Computed values

Task: estimate the r²SCAN result for α'-strontium orthosilicate (Pnma, no. 62).
Answer: occupation n_3p per Si atom 0.9, silicon 3p band centre (filled states only, valence band top at zero) -3.44 eV, occupation n_2p per O atom 5.3 and oxygen 2p band centre (filled states only, valence band top at zero) -1.89 eV

Task: estimate the r²SCAN result for K2Zn(H2P2O7)2·2H2O (P-1, no. 2).
Answer: occupation n_3p per P atom 1.1, phosphorus 3p band centre (filled states only, valence band top at zero) -5.23 eV, occupation n_2p per O atom 5.1 and oxygen 2p band centre (filled states only, valence band top at zero) -2.91 eV

Task: estimate the r²SCAN result for Y2Pd5Ga5 (Pmmm, no. 47).
Answer: occupation n_4p per Ga atom 2.3 and DOS-weighted average of E − EF over occupied Ga 4p states -3.48 eV

Task: estimate the r²SCAN result for BaMgPdSn2 (I-4m2).
Answer: occupation n_5p per Ba atom 6.0, DOS-weighted average of E − EF over occupied Ba 5p states -13.48 eV, occupation n_4d per Pd atom 9.5, DOS-weighted average of E − EF over occupied Pd 4d states -2.58 eV, occupation n_5s per Sn atom 1.6 and DOS-weighted average of E − EF over occupied Sn 5s states -7.28 eV

Q: What does r2SCAN+rVV10 give for Nb2PtS6 (C2/m)?
A: The occupation n_5d per Pt atom is 8.5, the DOS-weighted average of E − EF over occupied Pt 5d states is -3.58 eV, the occupation n_4d per Nb atom is 3.9, the occupation n_3p per S atom is 4.4 and the DOS-weighted average of E − EF over occupied S 3p states is -3.40 eV.

Task: estimate the r2SCAN+U result for Y4MgV3O12 (P-1, no. 2).
Answer: occupation n_4d per Y atom 1.2, yttrium 4d band centre (filled states only, valence band top at zero) -4.66 eV, occupation n_3d per V atom 3.1, vanadium 3d band centre (filled states only, valence band top at zero) -3.04 eV, occupation n_2p per O atom 5.0 and oxygen 2p band centre (filled states only, valence band top at zero) -4.12 eV

Q: What does r²SCAN give for AgTiO(AsO4) (C2/c, no. 15)?
A: The occupation n_4p per As atom is 1.2, the arsenic 4p band centre (filled states only, valence band top at zero) is -6.23 eV, the occupation n_2p per O atom is 4.9 and the oxygen 2p band centre (filled states only, valence band top at zero) is -3.73 eV.

Task: estimate the r²SCAN result for GdBiCu2O2Se2 (P4mm, no. 99).
Answer: occupation n_6p per Bi atom 1.5, bismuth 6p band centre (filled states only, valence band top at zero) -5.13 eV, occupation n_3d per Cu atom 9.8, copper 3d band centre (filled states only, valence band top at zero) -1.99 eV, occupation n_2p per O atom 4.9 and oxygen 2p band centre (filled states only, valence band top at zero) -4.35 eV